First-principles data

## WSeTe, neutral Te-on-Se antisite defect (TeSe) in a sheet, cell size N_atoms = 36
DFT (PBE) results
remark: doubtful
electron affinity χ: 3.84 eV

## CoRuSi2 [P4/mmm]
WC results
N(E) within ~0.2 eV of EF: 0.453 states/eV per atom
average vF: 3.935 10⁵ m/s

## AuPd [R-3m], neutral Pd vacancy (VPd), in-plane biaxial strain of +0.75%, (0001) orientation (pseudocubic {111}), 32-atom simulation cell, Pd-rich growth conditions
MACE-MPA-0 (machine-learned potential) results
E_f: 1.07 eV

## NbTa2N3 [P-6]
DFT (PBEsol) results
formation enthalpy: -1.37 eV per atom

## CrW4(0001) surface [R-3m], 13.5-Å-thick slab
DFT (PBE) results
calculated bandgap energy: 0.00 eV

## 2H-NbS2
optB88-vdW results
N(E) within ~0.2 eV of EF: 0.921 states/eV per atom

## YB6 [Pm-3m], neutral C at an interstitial site (C_i), cell size N_atoms = 28
DFT (PBEsol) results
greatest distance moved by any host atom: 0.519 Å

## WZ GaAs(11-20) surface, 6.0-Å-thick slab
DFT (PBEsol) results
ionization potential (IP): 5.35 eV
experiment: GaAs (F-43m): ionisation energy 5.56 eV

## HfTi2N3 [C2/c]
PET-OMat-S (machine-learned potential) results
atomic volume: 10.4 Å3/atom

## Hf4S5Se3 [Cm], 2D form, thickness of 2 layers
r2SCAN+D3(BJ) results
electron affinity χ: 5.06 eV

## tr6-CaSi2, Cd substitutional on Ca (CdCa), 1 out of 8
DFT (PBE) results
substitution energy E_sub: 2.06 eV

## Al2In3AsSb4(11-20) surface [R3m], 6.7-Å-thick slab
r2SCAN meta-GGA results
electron affinity χ: 4.64 eV